[HSE06 + SOC] intermetallic LaPdBi in F-43m, conduction electrons: thermopower at 900 K for a doping level of 1e+18 cm⁻³ = -14 μV/K, thermopower at 900 K for a doping level of 1e+19 cm⁻³ = -65 μV/K, thermopower at 900 K for a doping level of 1e+20 cm⁻³ = -255 μV/K, thermopower at 900 K for a doping level of 1e+21 cm⁻³ = -121 μV/K
[r2SCAN + SOC] orthorhombic SiP in Cmc21, holes: thermopower at 900 K for a doping level of 1e+18 cm⁻³ = 681 μV/K, thermopower at 900 K for a doping level of 1e+19 cm⁻³ = 488 μV/K, thermopower at 900 K for a doping level of 1e+20 cm⁻³ = 292 μV/K, thermopower at 900 K for a doping level of 1e+21 cm⁻³ = 110 μV/K
[HSE06 + SOC] Ba3W2O9 (barium tungsten oxide) in R-3c, p-type carriers: thermopower at 900 K for a doping level of 1e+18 cm⁻³ = 786 μV/K, thermopower at 900 K for a doping level of 1e+19 cm⁻³ = 588 μV/K, thermopower at 900 K for a doping level of 1e+20 cm⁻³ = 389 μV/K, thermopower at 900 K for a doping level of 1e+21 cm⁻³ = 192 μV/K
[r2SCAN + SOC] La3SbO7 in Cmcm, p-type carriers: thermopower at 900 K for a doping level of 1e+18 cm⁻³ = 757 μV/K, thermopower at 900 K for a doping level of 1e+19 cm⁻³ = 559 μV/K, thermopower at 900 K for a doping level of 1e+20 cm⁻³ = 361 μV/K, thermopower at 900 K for a doping level of 1e+21 cm⁻³ = 171 μV/K
[HSE06 + SOC] Hf2Se3S3 in Pm, conduction electrons: thermopower at 900 K for a doping level of 1e+18 cm⁻³ = -707 μV/K, thermopower at 900 K for a doping level of 1e+19 cm⁻³ = -519 μV/K, thermopower at 900 K for a doping level of 1e+20 cm⁻³ = -321 μV/K, thermopower at 900 K for a doping level of 1e+21 cm⁻³ = -128 μV/K
[r2SCAN + SOC] Au7P10I in P-31m, p-type carriers (remark: The undoped crystal's own electrons and holes change the coefficient by 10 μV/K or more up to 10¹⁸ per cm³ at 600 K and up to 10¹⁹ at 900 K, and the second set's often at heavier doping and lower temperature too. Those values, of which some even have their sign reversed, hang on the gap, and on giving electrons and holes the same relaxation time. r2SCAN usually makes a gap too narrow. HSE06 gives these bands a gap of 0.83 eV): thermopower at 900 K for a doping level of 1e+18 cm⁻³ = -125 μV/K, thermopower at 900 K for a doping level of 1e+19 cm⁻³ = 221 μV/K, thermopower at 900 K for a doping level of 1e+20 cm⁻³ = 308 μV/K, thermopower at 900 K for a doping level of 1e+21 cm⁻³ = 116 μV/K
[r2SCAN + SOC] LiBiPd2O4 (lithium bismuth palladium oxide) in P4/nmm, p-type carriers (remark: The undoped crystal's own electrons and holes change the coefficient by 10 μV/K or more up to 10¹⁸ per cm³ at 600 K and up to 10¹⁹ at 900 K, and the second set's often at heavier doping and lower temperature too. Those values, of which some even have their sign reversed, hang on the gap, and on giving electrons and holes the same relaxation time. r2SCAN usually makes a gap too narrow. HSE06 gives these bands a gap of 1.66 eV): thermopower at 900 K for a doping level of 1e+18 cm⁻³ = -87 μV/K, thermopower at 900 K for a doping level of 1e+19 cm⁻³ = 315 μV/K, thermopower at 900 K for a doping level of 1e+20 cm⁻³ = 250 μV/K, thermopower at 900 K for a doping level of 1e+21 cm⁻³ = 107 μV/K
[HSE06 + SOC] La3BiO7 in Cmcm, holes: thermopower at 900 K for a doping level of 1e+18 cm⁻³ = 764 μV/K, thermopower at 900 K for a doping level of 1e+19 cm⁻³ = 566 μV/K, thermopower at 900 K for a doping level of 1e+20 cm⁻³ = 369 μV/K, thermopower at 900 K for a doping level of 1e+21 cm⁻³ = 179 μV/K
[r2SCAN + SOC] BN in P-6m2, p-type carriers: thermopower at 900 K for a doping level of 1e+18 cm⁻³ = 815 μV/K, thermopower at 900 K for a doping level of 1e+19 cm⁻³ = 617 μV/K, thermopower at 900 K for a doping level of 1e+20 cm⁻³ = 418 μV/K, thermopower at 900 K for a doping level of 1e+21 cm⁻³ = 220 μV/K
[r2SCAN + SOC] CsSCN in Pnma, p-type carriers: thermopower at 900 K for a doping level of 1e+18 cm⁻³ = 830 μV/K, thermopower at 900 K for a doping level of 1e+19 cm⁻³ = 632 μV/K, thermopower at 900 K for a doping level of 1e+20 cm⁻³ = 433 μV/K, thermopower at 900 K for a doping level of 1e+21 cm⁻³ = 232 μV/K
[r2SCAN + SOC] Ca2ZnO3 (calcium zinc oxide) in Cmc2_1, p-type carriers: thermopower at 900 K for a doping level of 1e+18 cm⁻³ = 831 μV/K, thermopower at 900 K for a doping level of 1e+19 cm⁻³ = 633 μV/K, thermopower at 900 K for a doping level of 1e+20 cm⁻³ = 434 μV/K, thermopower at 900 K for a doping level of 1e+21 cm⁻³ = 234 μV/K
[r2SCAN + SOC] Pd2As (palladium arsenide) in Cmc2_1, conduction electrons (remark: The undoped crystal's own electrons and holes change the coefficient by 10 μV/K or more up to 10²¹ per cm³ at 300 K, up to 10²¹ at 600 K and up to 10²¹ at 900 K, and the second set's often at heavier doping and lower temperature too. Those values hang on the overlap, and on giving electrons and holes the same relaxation time. r2SCAN can close a real gap. HSE06 gives these bands no gap): thermopower at 900 K for a doping level of 1e+18 cm⁻³ = 0 μV/K, thermopower at 900 K for a doping level of 1e+19 cm⁻³ = 0 μV/K, thermopower at 900 K for a doping level of 1e+20 cm⁻³ = 0 μV/K, thermopower at 900 K for a doping level of 1e+21 cm⁻³ = -4 μV/K